Simulation summary

Q: What does r2SCAN give for a hydrogen interstitial defect in AlIn<sub>2</sub>N<sub>3</sub> (space group Cmc2<sub>1</sub>, no. 36)?
A: The volume change on inserting one H atom is 10.6 Å3 and the net spin moment change of the simulation cell after inserting one hydrogen atom is 0.00 μB.

Q: What does r2SCAN+rVV10 give for a hydrogen interstitial defect in GeAsTe<sub>2</sub> (space group P4/mmm, no. 123)?
A: The volume change on inserting one H atom is 20.9 Å3 and the net spin moment change of the simulation cell after inserting one hydrogen atom is 0.00 μB.